When Pb2PtMoCl12 (C2/m) is calculated with PBE, the formation energy is -0.87 eV per atom.

We ran SCAN on Si4Ge3C (P-43m) and found that its formation energy is 0.22 eV per atom.

When PbZnGeSe4 (#82) is calculated with r²SCAN, the formation energy is -0.44 eV per atom.

When PbTiO3 (macedonite, P4mm) is measured, the formation enthalpy is -1198.7 kJ/mol (298.15 K). When PbTiO3 (#140) is calculated with MACE-MPA-0 (machine-learned potential), the formation energy is -2.43 eV per atom.

In experiments on InP (F-43m), the formation enthalpy is -22 kcal/mol. When InP (#166) is calculated with r²SCAN (remark: doubtful: it includes the strain energy of another functional's geometry), the formation energy is -0.25 eV per atom.

When Hg2SSe (R-3m) is calculated with BLYP (remark: doubtful: it includes the strain energy of another functional's geometry), the formation energy is -0.15 eV per atom.

We ran PBE on HfZrCoP (#11) and found that its formation energy is -0.94 eV per atom.

When 1T-PtSe2 is calculated with PBE+D3(BJ), the formation energy is -0.38 eV per atom.

We ran LDA on KYTi2O6 (#38) (remark: doubtful: it includes the strain energy of another functional's geometry) and found that its formation energy is -3.37 eV per atom.

When B2NP (#156) is calculated with SevenNet-0 (machine-learned potential), the formation energy is -0.31 eV per atom.

We ran PET-OMAD-S (machine-learned potential) on Sc2In2Al3N7 (#8) and found that its formation energy is -1.00 eV per atom.

When Ti3Ta3Al2C4 (#164) is calculated with PBE, the formation energy is -0.76 eV per atom.